DFT results

the reaction CH3OH* → CH2OH* + H* on Al/Cu-terminated η2-CuAl(001) (axes b < c < a) by optB88-vdW//rev-vdW-DF2 (remark: the same calculation in rev-vdW-DF2 missed its lab check) -> E_a from the adsorbed reactant 1.54 eV, apparent activation barrier, referenced to the gas-phase reactant 0.52 eV
the reaction AlH3(N(CH3)3)* → AlH2(N(CH3)3)* + H* on Al-terminated Al3Ta(110) precovered with 7.2 Br per nm², 1.4 nm² cell by r2SCAN+rVV10//rev-vdW-DF2 (remark: the same calculation in rev-vdW-DF2 missed its lab check on clean surfaces' barriers; the surface itself rearranges; the layer has a lower arrangement that the search missed; may include a further rebuilding of the surface) -> E_a from the adsorbed reactant 0.63 eV
reaction Sc(Me-amd)Cp2* → Sc(cyclo[CCHCHCHCH])(Me-amd)(Cp)* + H* on Al/Sc-terminated Al3Sc(111) precovered with 2.0 (Cp) per nm², 2.03 nm² cell, Me-amd: N,N'-dimethylacetamidinate by rev-vdW-DF2 (remark: this method missed its lab check on clean surfaces' barriers) -> E_a from the adsorbed reactant 1.26 eV
reaction Ir(Me-amd)(CO)2* → Ir(CO)2* + Me-amd* on Ir(111) precovered with 15.5 Zn per nm², 1.61 nm² cell, Me-amd: N,N'-dimethylacetamidinate by optB88-vdW//rev-vdW-DF2 (remark: the same calculation in rev-vdW-DF2 missed its lab check on clean surfaces' barriers; DFT didn't follow the whole path) -> E_a from the adsorbed reactant 0.38 eV, apparent activation barrier, referenced to the gas-phase reactant -1.04 eV, difference in gas-referenced transition-state energy between the covered and clean surfaces (covered − clean) 1.99 eV
H elimination from the cod ligand, Cu(hfac)(cod)* → Cu(cyclo[CCH2CH2CHCHCH2CH2CH])(hfac)* + H*, on Al-terminated θ-CuAl2(001) at a C2H5 precoverage of 3.8 nm⁻², 1.83 nm² cell, cod: 1,5-cyclooctadiene, hfac: hexafluoroacetylacetonate by optB88-vdW//rev-vdW-DF2 (remark: the same calculation in rev-vdW-DF2 missed its lab check on clean surfaces' barriers; the layer rearranges into a higher form than its reference, and a lower one may exist; an adsorbed state may be short-lived; it may split as it lands; the barrier may be too high, as the path starts above the reactants' lowest state; the surface itself rearranges) -> E_a from the adsorbed reactant 1.31 eV
dissociation of adsorbed CH3CH2I into adsorbed CH2CH2I and H on O-precovered Ru(0001) (9.8 O atoms per nm²), 1.02 nm² cell by RPBE//rev-vdW-DF2 (remark: the barrier may be too high, as the path starts above the reactants' lowest state) -> E_a from the adsorbed reactant 1.68 eV, E_a,rev (from separately adsorbed products) 0.51 eV
splitting of N(CH3)2* into CH3NCH2* and H* on Si-terminated RhSi(011) in the MnP structure type, indexed with b < a < c, precovered by 12.6 Si per square nanometre, 1.58 nm² cell by RPBE//rev-vdW-DF2 (remark: the surface itself rearranges; the search may have missed a lower arrangement of the layer; the barrier may be too low, as DFT didn't follow the whole path) -> E_a from the adsorbed reactant 0.83 eV, E_a,rev (from separately adsorbed products) 0.83 eV, difference in gas-referenced transition-state energy between the covered and clean surfaces (covered − clean) 0.29 eV
SiHCl3* dissociation to SiHCl2* + Cl* on the (10-12) face of Si-terminated TaSi2 carrying 7.9 CH3 per nm², 1.53 nm² cell by optB88-vdW//rev-vdW-DF2 (remark: the same calculation in rev-vdW-DF2 missed its lab check on clean surfaces' barriers; the surface itself rearranges; the layer has a lower arrangement that the search missed; the barrier may be too high, as the path starts above the reactants' lowest state; the layer rearranges into a higher form than its reference, and a lower one may exist; the barrier may be too low, as DFT didn't follow the whole path) -> E_a from the adsorbed reactant 1.81 eV
dissociation of adsorbed CH3CH2I into adsorbed CH2CH2I and H on CO-precovered Mo(110) (10.7 CO per nm²), 1.12 nm² cell by optB88-vdW//rev-vdW-DF2 (remark: the same calculation in rev-vdW-DF2 missed its lab check on clean surfaces' barriers; the barrier may be too high, as the path starts above the reactants' lowest state; further bonds break past the saddle) -> E_a from the adsorbed reactant 1.22 eV, E_a,rev (from separately adsorbed products) 0.17 eV, apparent activation barrier, referenced to the gas-phase reactant 0.87 eV
MeCpH* → MeCp* + H* on Rh(100), MeCpH: 1-methylcyclopentadiene by optB88-vdW//rev-vdW-DF2 (remark: the same calculation in rev-vdW-DF2 missed its lab check) -> E_a from the adsorbed reactant 0.24 eV, apparent activation barrier, referenced to the gas-phase reactant -2.31 eV
the reaction Si2H6* → SiH3SiH2* + H* on Si-terminated C54-TiSi2(111) precovered with 10.3 CH3 per nm², 1.36 nm² cell by rev-vdW-DF2 (remark: this method missed its lab check on clean surfaces' barriers; the surface itself rearranges; the layer rearranges into a lower form than its reference; an adsorbed state may be short-lived; the layer has a lower arrangement that the search missed; counts from the reactant's rearranged layer; may include a further rebuilding of the surface; the barrier may be too low, as DFT didn't follow the whole path) -> E_a from the adsorbed reactant 2.35 eV
reaction Ti(N(CH3)2)2(NH3)(Cp)* → Ti(HN(CH3)2)(N(CH3)2)(NH2)(Cp)* on N/Ti-terminated TiN(100) by rev-vdW-DF2 (remark: this method missed its lab check; only an estimate, as no saddle converged; further bonds break past the saddle) -> E_a from the adsorbed reactant 1.20 eV
reaction Zr(CH3)CpCl2* → ZrCpCl2* + CH3* on Al-terminated D023-ZrAl3(110) by optB88-vdW//rev-vdW-DF2 (remark: the same calculation in rev-vdW-DF2 missed its lab check) -> E_a from the adsorbed reactant 0.04 eV
step SiHCl3* → SiCl3* + H* on EtCp-precovered CoSi(100) (Co/Si termination, 1.9 EtCp nm⁻²), 1.56 nm² cell by rev-vdW-DF2 (remark: this method missed its lab check on clean surfaces' barriers; it may split as it lands) -> E_a from the adsorbed reactant 0.45 eV
surface reaction SiCl4(a) → SiCl3(a) + Cl(a) on the Si termination of tetragonal MoSi2(112) in the presence of 8.1 preadsorbed Cl atoms per nm², 1.24 nm² cell by optB88-vdW//rev-vdW-DF2 (remark: the same calculation in rev-vdW-DF2 missed its lab check on clean surfaces' barriers; the surface itself rearranges; the layer has a lower arrangement that the search missed; the saddle has no imaginary mode on a rigid slab; the layer rearranges into a higher form than its reference, and a lower one may exist; may include a further rebuilding of the surface; the saddle is mainly another motion than the bond's breaking) -> E_a from the adsorbed reactant 2.50 eV
SiH3Cl* → SiH3* + Cl* on I-precovered, Si-terminated Mo3Si(110) (5.9 I/nm²), 1.35 nm² cell by optB88-vdW//rev-vdW-DF2 (remark: the same calculation in rev-vdW-DF2 missed its lab check on clean surfaces' barriers) -> E_a from the adsorbed reactant 1.49 eV, apparent activation barrier, referenced to the gas-phase reactant 1.19 eV
the reaction Ru(EtCp)2* → Ru(EtCp)* + (EtCp)* on Al-terminated RuAl(100) precovered with 2.5 CH3 per nm², 1.61 nm² cell by r2SCAN+rVV10//rev-vdW-DF2 (remark: the same calculation in rev-vdW-DF2 missed its lab check on clean surfaces' barriers; the saddle has no imaginary mode on a rigid slab; DFT didn't follow the whole path) -> E_a from the adsorbed reactant 2.52 eV, apparent activation barrier, referenced to the gas-phase reactant 1.39 eV
the reaction Pt(CH3)2(cod)* → Pt(cyclo[CH2CH2CHCHCH2CHCHCH])(CH3)2* + H* on Pt(111), cod: 1,5-cyclooctadiene by r2SCAN+rVV10//rev-vdW-DF2 (remark: the same calculation in rev-vdW-DF2 missed its lab check; it probably has a faster way to split) -> E_a from the adsorbed reactant 0.50 eV, apparent activation barrier, referenced to the gas-phase reactant -2.17 eV
loss of one Cl atom from adsorbed AlH3Cl to the surface, forming AlH3* and Cl*, on Al-terminated Ni2Al3(10-11) by optB88-vdW//rev-vdW-DF2 (remark: the same calculation in rev-vdW-DF2 missed its lab check) -> E_a from the adsorbed reactant 0.29 eV
the reaction SiH2I2* → SiHI2* + H* on Si-terminated CoSi2(111) precovered with 3.4 (EtCp) per nm², 1.49 nm² cell by RPBE//rev-vdW-DF2 (remark: the layer has a lower arrangement that the search missed; the barrier may be too low, as DFT didn't follow the whole path; the reactant is unbound in this method, so this means little) -> E_a from the adsorbed reactant 2.29 eV
reaction SiH4* → SiH3* + H* on Si-terminated PtSi(011) (axes b < a < c) precovered with 17.7 Pt per nm², 1.58 nm² cell by rev-vdW-DF2 (remark: this method missed its lab check on clean surfaces' barriers; an adsorbed state may be short-lived; it may split as it lands; the saddle has no imaginary mode on a rigid slab) -> E_a from the adsorbed reactant 0.08 eV
the reaction CHCHCHCHC* → CHCHC* + C2H2* on Si-terminated ZrSi2(021) (axes c < a < b) by RPBE//rev-vdW-DF2 -> E_a from the adsorbed reactant 1.00 eV
reaction cyclo[CH(SiCl3)CHCHCHCH]* → (Cp)* + SiCl3* on Si-terminated Mo5Si3(110) by optB88-vdW//rev-vdW-DF2 (remark: the same calculation in rev-vdW-DF2 missed its lab check) -> E_a from the adsorbed reactant 1.85 eV, apparent activation barrier, referenced to the gas-phase reactant 0.17 eV
surface reaction W(CH3)6(a) → W(CH2)(CH3)5(a) + H(a) on the Si termination of tetragonal WSi2(112) in the presence of 7.2 preadsorbed H atoms per nm², 1.24 nm² cell by RPBE//rev-vdW-DF2 (remark: only an estimate, as no saddle converged; the reactant is unbound in this method, so this means little) -> E_a from the adsorbed reactant 0.81 eV